First-principles data

1. hexagonal Co(0001)/hexagonal Sr3GaN3(0001) interface: r2SCAN+rVV10 (remark: this method failed a lab check: work of separation) work per unit area to separate the interface into two free surfaces 1.76 J/m^2
2. B2 ErMg(100)/cubic TiC(100) interface: r2SCAN+rVV10 work per unit area to separate the interface into two free surfaces 2.36 J/m^2, minimum interfacial distance 2.35 Å, contact potential difference Φ(ErMg) − Φ(TiC) -1.54 eV
3. Pnma La2TiO5(001) on F-43m SiGe(110): r2SCAN+rVV10 work per unit area to separate the interface into two free surfaces 1.82 J/m^2, minimum interfacial distance 1.67 Å, interface dipole (ID) -2.64 eV
4. chalcopyrite CuInTe2(001)/cubic LaP(100) interface: r2SCAN+rVV10 work per unit area to separate the interface into two free surfaces 0.989 J/m^2, minimum interfacial distance 2.46 Å, interface dipole (ID) 2.04 eV
5. γ-Sr2GeSe4(100)/ferroelectric orthorhombic ZrO2(110) interface, fit 2: r2SCAN+rVV10 work per unit area to separate the interface into two free surfaces 0.959 J/m^2, minimum interfacial distance 2.40 Å, interface dipole (ID) -0.450 eV
6. AlB2-type ThNi2(10-10)/cubic SrTiO3(100) interface: r2SCAN+rVV10 (remark: this method failed a lab check: work of separation) work per unit area to separate the interface into two free surfaces 3.24 J/m^2
7. tetragonal Mo3B2(110)/hexagonal MnTe(10-10) interface: r2SCAN+rVV10 (remark: this method failed a lab check: work of separation) work per unit area to separate the interface into two free surfaces 2.20 J/m^2
8. orthorhombic Sr2PdO3(001)/monoclinic HfO2(10-1) interface: r2SCAN+rVV10 work per unit area to separate the interface into two free surfaces 1.19 J/m^2, minimum interfacial distance 2.04 Å, interface dipole (ID) -2.21 eV
9. Pb(111)/TiO2(101) (rutile structure): r2SCAN+rVV10 (remark: this method failed a lab check: a work of adhesion's change between two substrates) reversible work per unit area to separate the interface into two free surfaces 0.460 J/m^2, interfacial work of adhesion (bounded above by 2γ of the metal) 0.459 J/m^2, contact angle 90.7 °
10. fcc Al(100)/fcc Pt(100) interface, fit 4: r2SCAN+rVV10 work per unit area to separate the interface into two free surfaces 5.18 J/m^2, minimum interfacial distance 2.37 Å, contact potential difference Φ(Al) − Φ(Pt) -1.55 eV
11. Fm-3m ThN(100) on P4/mmm FePt(100): r2SCAN+rVV10 work per unit area to separate the interface into two free surfaces 3.85 J/m^2, minimum interfacial distance 2.22 Å, contact potential difference Φ(ThN) − Φ(FePt) -2.24 eV
12. tetragonal Sn(110)/orthorhombic Zr3AlN(010) interface, fit 4: r2SCAN+rVV10 work per unit area to separate the interface into two free surfaces 3.07 J/m^2, minimum interfacial distance 2.90 Å, contact potential difference Φ(Sn) − Φ(Zr3AlN) 0.517 eV